According to LAK on r2SCAN geometries, an In atom (neighbours O at 2.07, 2.09, 2.20, 2.22 and 2.32 Å; nearest metal Zn at 2.82 Å; 5.71 Å from the defect) at an O vacancy holding one H (charge 0; as H on metal; the missing O was bonded to 1 In, 1 Ga and 1 Zn; nearest metals Zn at 2.1 Å, Ga at 2.2 Å, In at 2.3 Å, Zn at 2.8 Å and In at 3.0 Å) in amorphous InGaZnO4 with a low mass density of 5.24 g cm⁻³ (remark: a learned potential made the glass; this form is never the stable one in HSE06) has a l = 0 component of the spin population in the atom's PAW augmentation sphere of 0.002 electrons, an α minus β p-electron population in the atom's PAW sphere of 0.000 electrons and a local d spin magnetization in the PAW sphere of 0.000 electrons.